First-principles data

Cu₇GaAl₄ (space group P1̄, No. 2), V_{Al}⁰ (next to 3 Al, 8 Cu and 1 Ga), 24-atom cell | r2SCAN+D3(BJ)-ATM (remark: doubtful) | DOS near EF (about ±0.4 eV) 0.232 states/eV per atom
(001)-oriented Ni₂GaP surface (space group P2₁/c, No. 14), 7.8 Å film | r2SCAN | E_vac − EF 4.71 eV
ZrTi3N2 (space group Amm2) | MACE-MPA-0 (machine-learned potential) | average volume per atom 13.3 Å^3/atom
(100)-oriented BaPtNiAl₅ surface (space group Imm2, No. 44), 4.1 Å film | PBEsol | DOS near EF (about ±0.2 eV) 0.592 states/eV per atom
MgCdSSe (space group Pmn2₁, No. 31) | LDA | calculated energy band gap 1.24 eV
La₂Pt₃Zn₂ (space group P2₁/m, No. 11), Laᵢ⁰, 28-atom cell | HSE03 | DOS near EF (about ±0.4 eV) 0.453 states/eV per atom
NbPd, (101) film, about 9 Å thick ({111} on the underlying cubic axes), with Cd for the outermost Nb | SCAN+rVV10 | E_vac − EF 4.39 eV
(110)-oriented WIr surface (space group P4/mmm, No. 123), 11.7 Å film | r2SCAN | surface energy 3.67 J m-2
Ba3As2O8 (space group R-3m) | HSE06 | calculated largest gap near EF 6.196 eV | calculated energy gap between occupied and unoccupied states 6.196 eV
WIr₈ (space group I4/mmm, No. 139), Ag_{Ir} (next to 11 Ir and 1 W), 1 in 24 | r2SCAN | DOS near EF (about ±0.4 eV) 0.754 states/eV per atom
Hf4ZrSe8Te2 (space group Cm), sheet, 1 layer | r2SCAN+D3(BJ)-ATM | ionization energy 5.19 eV
PtCu₆Zn (space group P4/mmm, No. 123) | r2SCAN+SOC | DOS near EF (about ±0.4 eV) 0.281 states/eV per atom
(100)-oriented PtB surface (space group I4/mmm, No. 139), 7.6 Å film | r2SCAN+D3(BJ)-ATM+SOC | DOS near EF (about ±0.2 eV) 0.422 states/eV per atom
Ta₃Mo₃Si₈ (space group Amm2, No. 38) | PBEsol | DOS near EF (about ±0.4 eV) 0.322 states/eV per atom | mixing enthalpy with respect to I4/mmm Mo₃Si₄ and I4/mmm Ta₃Si₄ 3.460 meV per atom
Hf₃Se (space group I4̄, No. 82) | MACE-MPA-0 (machine-learned potential) | E_form -0.58 eV/atom
(110)-oriented Pd₄NiIn₅ surface (space group P4/mmm, No. 123), 9.0 Å film | HSE06 | calculated energy band gap 0.00 eV
Cu₂ZrTe₃ (space group C2/m, No. 12), Bi_{Te} (next to 2 Cu and 2 Zr), 1 in 12 | r2SCAN | unit cell dimension a 20.57 Å | unit cell dimension b 4.054 Å | c-axis lattice parameter 7.369 Å | mean dopant-site bond length (CN = 4) 2.824 Å | ΔV_atom/V_atom -0.608 %
BaTeI (space group Immm), (010) surface, 6.5 Å film | r2SCAN | calculated min. direct gap 2.232 eV
YPd2Si2, (100) film, about 8 Å thick, with Ni for the outermost Pd | optB86b-vdW | calculated energy band gap 0.00 eV
(001)-oriented V₃Cu₂ surface (space group I4/mmm, No. 139), 6.9 Å film | r2SCAN | average nearest-neighbor distance 2.550 Å | slab thickness between the outermost nuclei 5.639 Å | shortest interatomic distance 2.532 Å
GeSbTe3 (space group R-3) | r2SCAN+D3(BJ)-ATM | calculated min. direct gap 0.415 eV
Sr₈Ag (space group I4/mmm, No. 139) | r2SCAN+rVV10+SOC | calculated energy band gap 0.00 eV
Ge₂Sb₄S₃Te₅ (space group Cm, No. 8), Se_{S} (site 1 of 3), 1 in 9 | PET-OMAD-S (machine-learned potential) (remark: doubtful: it includes the strain energy of another functional's geometry) | substitutional energy 0.04 eV
Zr₂Mo₂C₃ (space group R3m, No. 160), V_{Zr}⁰ (6-fold site), 28-atom cell, from the pure elements | PBEsol | formation enthalpy 5.02 eV